DFT results

Within HSE06 at r2SCAN's lattice, the La-C pair (La<sub>Al</sub>–C<sub>Al</sub>) in sapphire (aluminum oxide) (C1 geometry, q = -2) is found to have an average distance between the defect C atom and 2 neighboring O atoms of 1.412 Å.